DFT results

| formula | symmetry | method | result |
|---|---|---|---|
| CdCl₆Pt | P-31c, No. 163 | r2SCAN+rVV10 | one-dimensional rms displacement of Cd atoms at 0 K 0.047 Å; one-dimensional rms displacement of Pt atoms at 0 K 0.035 Å; one-dimensional rms displacement of Cl atoms at 0 K 0.060 Å |
| FeNa₃S₃ | P2₁/c, No. 14 | r²SCAN | specific heat capacity at constant volume c_V (T = 298 K) 0.731 J/g·K |